First-principles data

Task: estimate the r²SCAN+rVV10 with HSE06 band edges result for Im-3m Ta(100) on R-3c Ga2O3(01-12) (remark: this method failed a lab check: a barrier's change between two metals on one substrate).
Answer: Schottky barrier Φ$_n$ 0.64 eV and Schottky barrier Φ$_p$ 4.00 eV

Task: estimate the r²SCAN+rVV10 with HSE06 band edges result for an YSi$_2$(101) [I4$_1$/amd] contact on CuAlS$_2$(101) [I$\bar{4}$2d] (remark: this method failed a lab check: a barrier's change between two metals on one substrate).
Answer: Schottky barrier Φ$_n$ 1.69 eV and Schottky barrier Φ$_p$ 1.45 eV

Task: estimate the r²SCAN+rVV10 with HSE06 band edges result for a HfH$_2$(101) [I4/mmm] contact on BaTiO$_3$(100) [P4mm] (remark: this method failed a lab check: a barrier's change between two metals on one substrate).
Answer: Schottky barrier Φ$_n$ 0.03 eV and Schottky barrier Φ$_p$ 3.26 eV

Q: What does r²SCAN+rVV10 with HSE06 band edges give for a Ta$_2$N(10$\bar{1}$0) [P$\bar{3}$1m] contact on CsCuO(100) [Cmcm] (remark: this method failed a lab check: a barrier's change between two metals on one substrate)?
A: The Schottky barrier Φ$_n$ is 0.53 eV and the Schottky barrier Φ$_p$ is 1.66 eV.

Q: What does r²SCAN+rVV10 with HSE06 band edges give for Bi(0001) deposited on LaOCl(001) (matlockite structure)?
A: The Schottky barrier Φ$_n$ is 2.09 eV.

Q: What does r²SCAN with HSE06 band edges give for the Tb/AlAs(001) metal-semiconductor junction (remark: this method failed a lab check: a barrier's change between two contacts on one III–V crystal; this method failed a lab check: a barrier's change between two nitrides or other such compounds on Si or Ge; 4f levels left out)?
A: The Schottky barrier Φ$_n$ is 0.52 eV and the Schottky barrier Φ$_p$ is 1.48 eV.

Q: What does r²SCAN+rVV10 with HSE06 band edges give for a Li(100) [Im$\bar{3}$m] contact on LaBO$_3$(101) [Pnma] (remark: this method failed a lab check: a barrier's change between two metals on one substrate)?
A: The Schottky barrier Φ$_n$ is 1.12 eV and the Schottky barrier Φ$_p$ is 5.61 eV.

Task: estimate the r²SCAN with hybrid band edges result for 4H-SiC covered by a-Ga$_2$Ge$_2$O$_7$ (remark: a learned potential made the glass; this method failed a lab check: barrier for electrons).
Answer: conduction band offset (insulator relative to the semiconductor) -0.615 eV

Q: What does r²SCAN+rVV10 with HSE06 band edges give for In(101) on MgF2(100) (rutile structure)?
A: The Schottky barrier Φ$_n$ is 1.99 eV.

Q: What does r²SCAN with HSE06 band edges give for the MnSi/GaN(0001) metal-semiconductor junction (remark: this method failed its lab check)?
A: The Schottky barrier Φ$_n$ is 0.75 eV and the Schottky barrier Φ$_p$ is 2.40 eV.

Q: What does r²SCAN with HSE06 band edges give for Co2B on GaN(000-1) (remark: this method failed its lab check)?
A: The Schottky barrier Φ$_n$ is 0.66 eV and the Schottky barrier Φ$_p$ is 2.49 eV.

Task: estimate the r²SCAN with HSE06 band edges result for the YPd$_3$/In$_2$AsP(001) metal-semiconductor junction (remark: this method failed its lab check).
Answer: Schottky barrier Φ$_n$ 0.00 eV and Schottky barrier Φ$_p$ 0.76 eV

Q: What does r²SCAN+rVV10 with HSE06 band edges give for Au(111) on ZnGa2O4(001) (spinel structure)?
A: The Schottky barrier Φ$_n$ is 1.91 eV.

Task: estimate the r²SCAN+rVV10 with HSE06 band edges result for a HfIr$_3$(100) [Pm$\bar{3}$m] contact on Ba$_3$In$_2$O$_6$(001) [I4/mmm] (remark: this method failed a lab check: a barrier's change between two metals on one substrate).
Answer: Schottky barrier Φ$_n$ -0.43 eV and Schottky barrier Φ$_p$ 2.55 eV

Q: What does r²SCAN+rVV10 with HSE06 band edges give for a Zr$_2$Si(101) [I4/mcm] contact on FeAs$_2$(010) [Pnnm] (remark: this method failed a lab check: a barrier's change between two metals on one substrate)?
A: The Schottky barrier Φ$_n$ is 0.40 eV and the Schottky barrier Φ$_p$ is 0.92 eV.

Task: estimate the r²SCAN+rVV10 with HSE06 band edges result for a Pt$_6$Si$_5$(001) [P2$_1$/m] contact on BaBiO$_3$(001) [C2/m] (remark: this method failed a lab check: a barrier's change between two metals on one substrate).
Answer: Schottky barrier Φ$_n$ 0.28 eV and Schottky barrier Φ$_p$ 0.31 eV